Calculated properties

VMnCoSi (F-43m, no. 216) was studied in vdW-DF, where its average DOS within approximately ±0.2 eV of the Fermi level equals 0.835 states/eV per atom, its mean Fermi speed equals 1.814 10⁵ m/s, its spin polarisation near the Fermi level equals 83.61 % and its largest atomic spin magnetic moment equals 0.633 μB.
Within vdW-DF-cx, Ir6Al2B (Fm-3m, no. 225) is found to have an average DOS within approximately ±0.2 eV of the Fermi level of 0.594 states/eV per atom.
The (101) surface of Pd4Si (P4/nbm) (9.1 Å film) was studied in MS-B86bl, where its average DOS within approximately ±0.2 eV of the Fermi level equals 0.432 states/eV per atom.
Within hybrid DFT (HSE06), a (11-20)-oriented surface of LaPdAuAg (R3m, no. 160) (slab thickness = 9.2 Å) is found to have an average DOS within approximately ±0.2 eV of the Fermi level of 0.426 states/eV per atom.
Within DFT-PBEsol, a (311)-oriented surface of CaTl3 (Pm-3m, no. 221) (slab thickness = 8.6 Å) (remark: doubtful) is found to have an average DOS within approximately ±0.2 eV of the Fermi level of 0.536 states/eV per atom.
Within HSEsol, a slab model of the (001) surface of Ti2MoGe2Si4 (around 13 Å in thickness, indices relative to the ordered structure's axes, outermost Si exchanged for Sn) is found to have an average DOS within approximately ±0.2 eV of the Fermi level of 0.237 states/eV per atom, a spin polarisation near the Fermi level of -2.39 % and a largest atomic spin magnetic moment of 1.082 μB.
A slab model of the (100) surface of LuAu3 (about 7 Å thick, with silver in place of the outermost gold) was studied in DFT (r2SCAN), where its average DOS within approximately ±0.2 eV of the Fermi level equals 0.352 states/eV per atom.
A (100)-oriented surface of Ta2Al3 (Fdd2, no. 43) (slab thickness = 4.6 Å) was studied in hybrid DFT (HSE06), where its average DOS within approximately ±0.2 eV of the Fermi level equals 0.382 states/eV per atom.
Within hybrid DFT (HSE06), the (110) surface of BaCaZn (P4/mmm) (10.9 Å film) is found to have an average DOS within approximately ±0.2 eV of the Fermi level of 0.883 states/eV per atom.
Within SOGGA, CoPt5 (P4/mmm) is found to have an average DOS within approximately ±0.2 eV of the Fermi level of 1.389 states/eV per atom, a spin polarisation near the Fermi level of -8.15 % and a largest atomic spin magnetic moment of 1.952 μB.
PdAu2Sn4 (C2/m, no. 12) was studied in hybrid DFT (HSE06), where its average DOS within approximately ±0.2 eV of the Fermi level equals 0.291 states/eV per atom.
A (100)-oriented surface of HfFeP (Pnma, no. 62) (slab thickness = 9.3 Å) was studied in DFT (r2SCAN), where its average DOS within approximately ±0.2 eV of the Fermi level equals 0.551 states/eV per atom.
Within mBEEF, a (100)-oriented surface of HfTi2C (Cmmm, no. 65) (slab thickness = 6.9 Å) is found to have an average DOS within approximately ±0.2 eV of the Fermi level of 1.035 states/eV per atom.
Within DFT (LDA), a (101)-oriented surface of NbPd2Al3 (P4/mmm, no. 123) (slab thickness = 14.1 Å) is found to have an average DOS within approximately ±0.2 eV of the Fermi level of 0.414 states/eV per atom.
TaRu3 (P63/mmc, no. 194) was studied in DFT-PBEsol, where its average DOS within approximately ±0.2 eV of the Fermi level equals 1.222 states/eV per atom.
A (110)-oriented surface of ScAg2Zn (P4mm, no. 99) (slab thickness = 4.7 Å) was studied in DFT (r2SCAN), where its average DOS within approximately ±0.2 eV of the Fermi level equals 0.807 states/eV per atom.
Within DFT-PBEsol, a (100)-oriented surface of MgPt2In (I4/mmm, no. 139) (slab thickness = 10.4 Å) is found to have an average DOS within approximately ±0.2 eV of the Fermi level of 0.425 states/eV per atom.
Within optB88-vdW, a (100)-oriented surface of BaAuIn2Ge (I4mm, no. 107) (slab thickness = 7.0 Å) is found to have an average DOS within approximately ±0.2 eV of the Fermi level of 0.489 states/eV per atom.
Within DFT-PBEsol, the (11-20) surface of W2MoCrN4 (P-6m2) (7.0 Å film) is found to have an average DOS within approximately ±0.2 eV of the Fermi level of 0.598 states/eV per atom.
Within WC, the (11-20) surface of Ba2PdGe (R3m) (9.0 Å film) is found to have an average DOS within approximately ±0.2 eV of the Fermi level of 0.607 states/eV per atom.
Ag2AsSe3 (Imm2, no. 44) was studied in SG4, where its average DOS within approximately ±0.2 eV of the Fermi level equals 0.471 states/eV per atom.
Within DFT-PBEsol, CrCu8 (I4/mmm) is found to have an average DOS within approximately ±0.2 eV of the Fermi level of 0.412 states/eV per atom, a spin polarisation near the Fermi level of 0.87 % and a largest atomic spin magnetic moment of 3.172 μB.
A (110)-oriented surface of Ca4Mg5Sc (P4/mmm, no. 123) (slab thickness = 8.0 Å) was studied in DFT (LDA), where its average DOS within approximately ±0.2 eV of the Fermi level equals 1.089 states/eV per atom.
Sc2HfGe2 (P4/mbm, no. 127) was studied in AM05, where its average DOS within approximately ±0.2 eV of the Fermi level equals 0.913 states/eV per atom.
Within hybrid DFT (HSE06), a (10-11)-oriented surface of Mn3Ga4 (R-3m, no. 166) (slab thickness = 7.1 Å) is found to have an average DOS within approximately ±0.2 eV of the Fermi level of 0.255 states/eV per atom, a spin polarisation near the Fermi level of -6.17 % and a largest atomic spin magnetic moment of 4.188 μB.
Within DFT-PBEsol, the (110) surface of WRu2Zn (P4/mmm) (8.6 Å film) is found to have an average DOS within approximately ±0.2 eV of the Fermi level of 0.659 states/eV per atom.
Within DFT (r2SCAN), a (100)-oriented surface of Nb2WMo6 (C2/m, no. 12) (slab thickness = 18.2 Å) is found to have an average DOS within approximately ±0.2 eV of the Fermi level of 0.672 states/eV per atom.
A (11-20)-oriented surface of Pt2Pd7 (P-31m, no. 162) (slab thickness = 4.8 Å) was studied in DFT (r2SCAN), where its average DOS within approximately ±0.2 eV of the Fermi level equals 1.669 states/eV per atom.
A (110)-oriented surface of HfNb2CN2 (I4mm, no. 107) (slab thickness = 6.7 Å) was studied in HISS, where its average DOS within approximately ±0.2 eV of the Fermi level equals 0.191 states/eV per atom.
The (111) surface of Ti3Sb (Pm-3m) (7.1 Å film) was studied in DFT (r2SCAN), where its average DOS within approximately ±0.2 eV of the Fermi level equals 1.280 states/eV per atom.
Within DFT (LDA), a (11-20)-oriented surface of ScZrCu4Ga2 (P-6m2, no. 187) (slab thickness = 8.3 Å) is found to have an average DOS within approximately ±0.2 eV of the Fermi level of 0.811 states/eV per atom.
A (10-10)-oriented surface of Nb2PtAl3 (P63/mmc, no. 194) (slab thickness = 13.5 Å) was studied in r²SCAN+SOC, where its average DOS within approximately ±0.2 eV of the Fermi level equals 0.467 states/eV per atom.